Simulation summary

According to r²SCAN, hexagonal Ni2P has a real part of the dielectric function at 633 nm of 0.34.

At the r²SCAN level, tetragonal ZrNi4P2 in P42/mnm shows a real part of the dielectric function at 633 nm of -0.39.

According to r²SCAN, Ta5W4 in I4/mmm has a real part of the dielectric function at 633 nm of 0.74.

According to r²SCAN, Pu3Pd4 in R-3 has a real part of the dielectric function at 633 nm of -1.6.